| Compound | Space group | Functional | G [GPa] | Young's modulus E [GPa] | Poisson's ratio | ρ_calc [g/cc] | Bulk modulus −V(∂P/∂V) [GPa] | Elastic anisotropy (universal index) |
|---|---|---|---|---|---|---|---|---|
| Sc5AgSe8 | No. 216 | r2SCAN+rVV10 | 17.6 | 48.6 | 0.38 | 4.57 | 66.7 | 0.69 |
| Al3Au4La2Si | No. 115 | r2SCAN meta-GGA | 43.5 | 115 | 0.32 | 9.53 | 104 | 0.36 |
| Sn2BiAs | R-3m | r2SCAN+rVV10 | 24.5 | 65.0 | 0.33 | 7.98 | 62.4 | 3.6 |
| Bi17W3O33 | P1 | r2SCAN+U | 25.8 | 65.5 | 0.27 | 9.01 | 43.5 | 0.97 |